| Formula | Symmetry | System | Theory | Remark | Result |
|---|---|---|---|---|---|
| tetragonal MgLi2F4 | P4122, #91 | temperature: 300 | Boltzmann equation in r2SCAN+rVV10 | - | mean phonon thermal conductivity κph at 300 K calculated using r2SCAN with van der Waals corrections 5.29 W m-1 K-1; lattice thermal conductivity along the least conductive direction at 300 K (BTE, r2SCAN) 5.11 W m-1 K-1; lattice thermal conductivity anisotropy ratio κ_max/κ_min at 300 K (BTE, r2SCAN) 1.11; mean relative phonon linewidth at 300 K (BTE, r2SCAN) 2.72 %; coherence fraction κC/(κP + κC) at 300 K from r2SCAN BTE calculations 15.60 % |
| orthorhombic InSCl | Pmmn, #59 | temperature: 300 | Boltzmann equation in r2SCAN+rVV10 | - | mean phonon thermal conductivity κph at 300 K calculated using r2SCAN with van der Waals corrections 4.97 W m-1 K-1; lattice thermal conductivity along the least conductive direction at 300 K (BTE, r2SCAN) 1.11 W m-1 K-1; lattice thermal conductivity anisotropy ratio κ_max/κ_min at 300 K (BTE, r2SCAN) 7.88; mean relative phonon linewidth at 300 K (BTE, r2SCAN) 3.00 %; coherence fraction κC/(κP + κC) at 300 K from r2SCAN BTE calculations 2.00 % |
| cubic Sc3AsTe3 | Pm-3m, #221 | temperature: 300 | Boltzmann equation in r2SCAN+rVV10 | without scattering by electrons; metallic, and in good metals electrons carry most of the heat; the lattice part leaves out scattering by electrons, so may be too high | mean phonon thermal conductivity κph at 300 K calculated using r2SCAN with van der Waals corrections 6.01 W m-1 K-1; lattice thermal conductivity along the least conductive direction at 300 K (BTE, r2SCAN) 6.01 W m-1 K-1; lattice thermal conductivity anisotropy ratio κ_max/κ_min at 300 K (BTE, r2SCAN) 1.00 |
| monoclinic Sc2GeTe4 | C2/m, #12 | temperature: 300 | Boltzmann equation in r2SCAN+rVV10 | - | mean phonon thermal conductivity κph at 300 K calculated using r2SCAN with van der Waals corrections 1.46 W m-1 K-1; lattice thermal conductivity along the least conductive direction at 300 K (BTE, r2SCAN) 1.08 W m-1 K-1; lattice thermal conductivity anisotropy ratio κ_max/κ_min at 300 K (BTE, r2SCAN) 1.79; mean relative phonon linewidth at 300 K (BTE, r2SCAN) 4.13 %; coherence fraction κC/(κP + κC) at 300 K from r2SCAN BTE calculations 12.04 % |
| HgCd2Se3 | Imm2 | temperature: 300 | Boltzmann equation in r2SCAN+rVV10 | - | mean phonon thermal conductivity κph at 300 K calculated using r2SCAN with van der Waals corrections 0.942 W m-1 K-1; lattice thermal conductivity along the least conductive direction at 300 K (BTE, r2SCAN) 0.81 W m-1 K-1; lattice thermal conductivity anisotropy ratio κ_max/κ_min at 300 K (BTE, r2SCAN) 1.40; mean relative phonon linewidth at 300 K (BTE, r2SCAN) 4.36 %; coherence fraction κC/(κP + κC) at 300 K from r2SCAN BTE calculations 9.93 % |
| GdSbTe3 | Pnma | temperature: 300 | Boltzmann equation in r2SCAN+rVV10 | without scattering by spins | mean phonon thermal conductivity κph at 300 K calculated using r2SCAN with van der Waals corrections 1.13 W m-1 K-1; lattice thermal conductivity along the least conductive direction at 300 K (BTE, r2SCAN) 0.68 W m-1 K-1; lattice thermal conductivity anisotropy ratio κ_max/κ_min at 300 K (BTE, r2SCAN) 2.57 |
| cubic MgTe | F-43m, #216 | temperature: 300 | Boltzmann equation in r2SCAN+rVV10 | - | mean phonon thermal conductivity κph at 300 K calculated using r2SCAN with van der Waals corrections 15.23 W m-1 K-1; lattice thermal conductivity along the least conductive direction at 300 K (BTE, r2SCAN) 15.23 W m-1 K-1; lattice thermal conductivity anisotropy ratio κ_max/κ_min at 300 K (BTE, r2SCAN) 1.00; mean relative phonon linewidth at 300 K (BTE, r2SCAN) 0.83 %; coherence fraction κC/(κP + κC) at 300 K from r2SCAN BTE calculations 0.72 % |